compound & space group & case & theory & remark & result \\
\hline
rutile GeO2 & P42/mnm & Al on Ge's site next to Al on Ge's site & PBE0 & - & transition level above valence band (0/-1) 0.64 eV; transition level above valence band (-1/-2) 1.25 eV \\
Cu2MnTi3S8 & R-3m, No. 166 & (01-12) face, Cu-terminated, with Ti2S4 beneath & DFT (r2SCAN) & - & work function 5.12 eV \\
Zr6Rh7Al16 & Fm-3m, No. 225 & (111) face, terminated by 3 Zr, with 3 Al beneath and, on the other side, terminated by 3 Al, with Rh4Al2 beneath & DFT (r2SCAN) & - & mean surface energy 1.88 J/m²; mean tensile surface stress averaged over directions 1.5 N/m \\
chalcopyrite-type BeSiP2 & - & self-trapped hole (STH) & DFT (r2SCAN) & no self-trapped carrier was found & trapping energy 0.00 eV \\
Cs4PbO4 & P21/c & (101) surface, ending in 2 O over O & r2SCAN+rVV10 & - & empty surface states below conduction bottom 0.14 eV; tensile surface stress averaged over directions -0.4 N/m \\
ZnInCrS4 & Imma, No. 74 & (121) face, terminated by half a layer of S, with half a layer of Cr, half a layer of S and S beneath & DFT (r2SCAN) & - & filled surface states above valence top 0.64 eV; tensile surface stress averaged over directions 0.5 N/m \\
TiSnO3 & P2_1/m, No. 11 & Ti interstitial (Ti_i) & r2SCAN+rVV10 with HSE06 band edges & further charges may be stable & emission width at 300 K (hole capture at charge +2) 0.53 eV \\
Zr0.938Ru0.062O2 & P21/c & random alloy & DFT (r2SCAN) & - & formation energy -3.55 eV per atom \\
GaAl2P3 & Cc, No. 9 & P-on-Ga antisite (P_Ga) & hybrid DFT (HSE06) & - & transition level above valence band (+2/+1) 1.26 eV; transition level below conduction band (+2/+1) 1.03 eV; transition level above valence band (+1/0) 1.35 eV; transition level below conduction band (+1/0) 0.94 eV \\
Sr6IrAu & C2/m, No. 12 & - & r2SCAN+rVV10 & - & formation energy -0.28 eV per atom \\
B4 ZnO & - & Sn incorporated on the Zn sublattice complexed with Si incorporated on the Zn sublattice (Sn_Zn–Si_Zn) & PBE0 & Si_Zn–Sn_Zn(+4) may not be converged & binding energy (positive if they attract) (Si_Zn(+2) + Sn_Zn(+2) → Si_Zn–Sn_Zn(+4)) -1.57 eV \\
Zn2SiO4 & I-42m, No. 121 & (301) face, terminated by O (out of ZnO), with half a layer of O, Zn (out of ZnO) and Si beneath, from the bulk band edges & hybrid DFT (HSE06) & - & ionization energy 9.35 eV \\
AlCrTaO6 & P4_2nm, No. 102 & - & DFT (r2SCAN) & - & cohesive energy with spin-orbit coupling 6.32 eV/atom \\
YBi12O20 & I23, No. 197 & (100) face, terminated by 2 O, with 2 Bi beneath & DFT (r2SCAN) & - & tensile surface stress averaged over directions -0.1 N/m \\
Mg3NiO4 & Pm-3m & (310) surface, ending in NiO (out of MgNiO2) over half a plane of Mg2O2 and MgNiO2, from the bulk band edges & r2SCAN+U & - & ionization energy 5.68 eV \\
Cu2CdGeSe2S2 & C2, No. 5 & Al incorporated on the Ge sublattice (Al_Ge), optimal growth conditions for forming the defect & r2SCAN with HSE06 band edges & - & formation energy with Fermi level at valence band top (charge 0) 1.14 eV; formation energy with Fermi level at valence band top (charge -1) 1.19 eV \\
NiSc7Br12 & R-3 & - & r2SCAN+rVV10 & - & magnetic moment 0.05 μB per atom \\
Rb2Hg2SnTe4 & C2/m, No. 12 & La incorporated on the Hg sublattice (La_Hg) & hybrid DFT (HSE06) & - & transition level above valence band (+1/0) 0.75 eV; transition level below conduction band (+1/0) 0.00 eV \\
CaZrV2O8 & I-4m2, No. 119 & Ca-on-Zr antisite (Ca_Zr) & r2SCAN with HSE06 band edges & further charges may be stable & emission width at 300 K (electron capture at charge -1) 0.56 eV \\
ZnSn0.75Ge0.25As2 & I-42d, No. 122 & chemically disordered alloy & hybrid DFT (HSE06) & - & calculated band gap with spin-orbit coupling 0.72 eV; calculated gap bowing 0.21 eV \\
InAl2As3 & Cc, No. 9 & As-on-In antisite (As_In), optimal growth conditions for forming the defect & r2SCAN+rVV10 with HSE06 band edges & - & formation energy with Fermi level at valence band top (charge +2) 0.29 eV; formation energy with Fermi level at valence band top (charge +1) 0.71 eV; formation energy with Fermi level at valence band top (charge 0) 1.57 eV; formation energy with Fermi level at valence band top (charge -1) 3.51 eV; formation energy with Fermi level at valence band top (charge -2) 5.54 eV \\
MgSnF4 & P-1 & (001) surface, ending in Sn over 2 F & DFT (r2SCAN) & - & outer atoms move out from slab middle (Sn) -0.20 Å \\
InAl3P4 & P-43m, No. 215 & Al monovacancy (V_Al), optimal growth conditions for forming the defect & r2SCAN with HSE06 band edges & - & formation energy with Fermi level at valence band top (charge -3) 7.78 eV \\
ZnInGaO4 & R3m, No. 160 & W incorporated on the In sublattice (W_In) & r2SCAN with HSE06 band edges & further charges may be stable & unpaired electrons (charge +3) 0.00; unpaired electrons (charge +2) 1; unpaired electrons (charge +1) 2 \\
TlLaGeSe4 & Pbca & interstitial H, in the growth that favours it most & r2SCAN+rVV10 with HSE06 band edges & - & formation energy with Fermi level in mid gap 1.38 eV \\
beta-Ga2O3 & - & Au incorporated on the Ga sublattice (Au_Ga), Wyckoff 4i, at 0.34 0 0.19 in direct coordinates & r2SCAN with HSE06 band edges & - & emission width at 300 K (hole capture at charge 0) 0.59 eV \\
Sc4SeS2 & R-3m, No. 166 & (0001) face, terminated by half a layer of Se, with Sc beneath & DFT (r2SCAN) & - & tensile surface stress averaged over directions 1.6 N/m \\
CuGa0.233Rh0.767O2 & R-3m, No. 166 & chemically disordered alloy & DFT (r2SCAN) & - & mean nearest neighbour distances (Ga–O) 2.00 Å; mean nearest neighbour distances (Rh–O) 2.05 Å \\
Ta4NiP & P4/mcc, No. 124 & (101) face, terminated by 2 Ta, with NiP beneath & DFT (r2SCAN) & - & surface energy 2.66 J/m² \\
SrMgF4 & Cmc2_1, No. 36 & (110) face, F-terminated, with Sr beneath, from the bulk band edges & hybrid DFT (HSE06) & - & electron affinity -0.19 eV \\
MgCdO2 & R3m, No. 160 & Mg monovacancy (V_Mg) & r2SCAN with HSE06 band edges & - & unpaired electrons (charge +2) 2; unpaired electrons (charge +1) 1; unpaired electrons (charge 0) 0.00; unpaired electrons (charge -1) 1; unpaired electrons (charge -2) 0.00 \\
tetragonal Pt2Si & - & dilute solid solution of copper & DFT (r2SCAN) & it replaces Si; with a chemical potential of -1.88 eV for the replaced atom & heat of solution from its element -0.08 eV \\